- Mg2Cu3Ge in P63/mmc, Li substituting for Mg, 1 in 12: HSE06 density of states N(E) averaged over approximately EF ± 0.4 eV 0.170 states/eV per atom
- vanadium tungsten tantalum carbide V2WTa2C5 in No. 160: HISS density of states N(E) averaged over approximately EF ± 0.4 eV 0.352 states/eV per atom
- niobium tungsten silicide Nb4WSi3 in No. 140: HISS density of states N(E) averaged over approximately EF ± 0.4 eV 0.431 states/eV per atom
- barium iridium gallium nitride Ba2IrGaN in No. 123, O_N, 12.5% O doping: TM (remark: doubtful: the cells may differ in a second way, such as a distortion that only some of them made, so their differences needn't come from the stated change) density of states N(E) averaged over approximately EF ± 0.4 eV 0.571 states/eV per atom
- Sr2Pd4GeBi3 in P-4m2, neutral Pd-on-Bi antisite (4-fold site), 30-atom cell: HSEsol density of states N(E) averaged over approximately EF ± 0.4 eV 0.416 states/eV per atom
- Y-Au-Al compound YAuAl in No. 62, Pt_Au, 1 of 8 replaced: LDA density of states N(E) averaged over approximately EF ± 0.4 eV 0.571 states/eV per atom
- perovskite LiNiH3, F_H, 1 of 24 replaced: PBEsol density of states N(E) averaged over approximately EF ± 0.4 eV 0.155 states/eV per atom
- Ba-Pd-Au-Sn compound Ba2Pd4AuSn3 in No. 21, Al_Sn (5-fold site), 1 of 9 replaced: PBEsol density of states N(E) averaged over approximately EF ± 0.4 eV 0.533 states/eV per atom
- zirconium tin platinum selenide ZrSnPt3Se10 in No. 156, Bi_Se (site 7 of 10), 1 of 30 replaced: HSE06+D3(BJ) density of states N(E) averaged over approximately EF ± 0.4 eV 0.129 states/eV per atom
- Ca-Ag-Ga-Al compound Ca2AgGa3Al4 in No. 115, Ag_Ca^{×}, 30-atom supercell: LDA density of states N(E) averaged over approximately EF ± 0.4 eV 0.289 states/eV per atom
- Ca-Ir-Ga compound Ca3Ir2Ga in No. 167: HISS density of states N(E) averaged over approximately EF ± 0.4 eV 0.405 states/eV per atom
- Ti5Hf2C2N5 in No. 2, O_N (next to 6 Ti), 1 of 10 replaced: HSE06 density of states N(E) averaged over approximately EF ± 0.4 eV 0.252 states/eV per atom
- Ca-Au-Ag-Al compound Ca2Au4AgAl3 in No. 115, V_Ca^{×}, 30-atom supercell: PBEsol density of states N(E) averaged over approximately EF ± 0.4 eV 0.418 states/eV per atom
- Pd-Au-In compound Pd5AuIn4 in No. 123: GAM density of states N(E) averaged over approximately EF ± 0.4 eV 0.324 states/eV per atom
- calcium rhodium antimonide CaRhSb2 in No. 160, Cd_Sb (site 2 of 2), 1 of 16 replaced: r2SCAN density of states N(E) averaged over approximately EF ± 0.4 eV 0.411 states/eV per atom
- Mg-Ni-Zn compound Mg4NiZn in No. 69, Ag_Mg (site 2 of 2), 1 of 16 replaced: HSE12 density of states N(E) averaged over approximately EF ± 0.4 eV 0.306 states/eV per atom